Calculated properties

PBEsol predicts that Cr₂LiIO₆ [R3] (remark: doubtful) has a largest on-site spin moment of 2.745 μB.
PBEsol+DMFT predicts that a (110) slab of AlAg₂Ti [P4/mmm] (4.2 Å thick film) has a largest screened d-shell local moment in the paramagnetic phase of 0.887 μB, an instantaneous d-shell moment (maximum over sites) of 1.846 μB and a quasiparticle mass renormalization of 1.709.
HSE06 gives a (110) slab of CsCl-type AlY (12.6 Å thick film) a calculated band gap E_g of 0.00 eV.
r²SCAN+SOC predicts that MoNbTaP₃ [Amm2] has a D(E) averaged from about 0.4 eV below to about 0.4 eV above E_F of 0.288 states/eV per atom.
HSEsol predicts that a (100) slab of GaInAu₃Sb [P2₁/m] (7.7 Å thick film) (remark: doubtful: it includes the strain energy of another functional's geometry) has a surface energy of 0.77 J m⁻².
LDA predicts that a N-on-O substitution (6-fold site) in Bi₄Ca₁₀O₃ [I4/mmm] (1 of 6 replaced) (remark: doubtful) has a substitution energy of 2.20 eV.
PBEsol gives a (100) slab of V₇Si [I4/mmm] (6.3 Å thick film) an E_vac − E_F of 4.73 eV.
r²SCAN+rVV10 predicts that a (001) slab of cubic GaV₄S₈ (9.5 Å thick film) (remark: doubtful: it includes the strain energy of another functional's geometry) has a surface energy of 0.53 J m⁻².
PBEsol predicts that the (010) surface of Ca3PdCu [P21/m] (4.2 Å film) has a surface energy of 0.68 J m⁻².
r²SCAN predicts that AlCo₃Nb₂ [P6₃/mmc] has a formation energy of -0.20 eV/atom.
r²SCAN gives a (110) slab of ordered Hf₀.₇₅Zr₀.₂₅Fe [P4/mmm] (6.6 Å thick film) a total magnetic moment per atom of 0.58 μ_B/atom.
PBEsol gives a (010) slab of Al₂FeLiO₆ [C2/m] (12.6 Å thick film) (remark: not the ground state) an ionization energy of 6.23 eV.
r²SCAN predicts that a neutral Nb vacancy (site 1 of 5) in Nb₁₂TaSb₃ [Pmmm] (32-atom cell, μ_i = μ_i(pure element)) has a defect formation energy of 3.63 eV.
HSE06 predicts that a (110) slab of PdRb₂Cl₃I [Amm2] (8.2 Å thick film) has an EA of 3.43 eV.
HSE06 predicts that a Pd-on-Be substitution in orthorhombic BeSiN₂ [Pna2₁] (1 of 8 replaced) has a lattice constant a of 5.016 Å, a unit-cell parameter b of 5.871 Å, a c of 4.715 Å, a mean dopant-site bond length (CN = 4) of 2.085 Å and a per-atom volume change ΔV/V_0 of 4.793 %.
HSE06 predicts that Fe4Co4Si3Ge [Pm] has a total magnetic moment per atom of 1.39 μ_B/atom.
r²SCAN gives a (112̄0) slab of InTi₂N [P6₃/mmc] (4.6 Å thick film) an average nearest-neighbor distance ⟨d_NN⟩ of 2.212 Å, a film thickness t from the outermost nuclear positions of 3.288 Å and a shortest interatomic contact of 1.932 Å.
r²SCAN gives a (101̄0) slab of GaNiTi [P6̄2m] (17.4 Å thick film) an average nearest-neighbor distance ⟨d_NN⟩ of 2.467 Å, a film thickness t from the outermost nuclear positions of 15.93 Å and a shortest interatomic contact of 2.403 Å.
LDA gives the (110) surface of RbTlS [C2/m] (16.8 Å film) an ionization energy of 3.68 eV.
HSE06 predicts that NbRuO₄ [P4̄2₁m] has a formation energy of -1.96 eV/atom.
SCAN+rVV10 predicts that the (010) surface of Mg2HgS3 [Fdd2] (6.1 Å film) has a calculated smallest direct gap of 2.694 eV.
r²SCAN gives La₃CSb [P6₃/mmc] a lattice constant a of 7.098 Å and a c of 6.248 Å.
rVV10 gives an atomically thin sheet of InYI₆ [C2] (2-layer slab) an ionization energy of 6.41 eV.
HSE06 gives a (110)-oriented film of CdO (about 11 Å thick, with zinc in place of the outermost cadmium) a calculated smallest direct gap of 2.117 eV.